Computed values

At the transition-state theory on ωB97M-V//r²SCAN+rVV10 level, the reaction O-H* + B2H6 → O-BH2* + BH3* + H2 (with further changes of bonds) on amorphous SiO2 with 4.1×10¹⁴ OH/cm² (1.45 nm² supercell, gas pressure 10 Pa) (remark: r2SCAN+rVV10 missed its lab check on sticking probabilities; one patch of a glass that a learned potential made; other bonds change too; the slab has a lower form) shows an Arrhenius activation energy of the surface reaction starting from the adsorbed state at 250 °C of 0.96 eV, a log k (base 10, k in s⁻¹) for the surface reaction from the adsorbed state at 250 °C of 1.9, a log kb (base 10, backward reaction, s⁻¹) at 250 °C of 2.3 and a log10 γ (γ = reaction probability per collision) at 250 °C of -9.7.